DFT results

We ran HISS on a rhenium-for-aluminum substitution in manganese aluminum (Pm-3m) (1 of 16 replaced) (remark: doubtful) and found that its total magnetic moment per cell is 61.46 μ_B.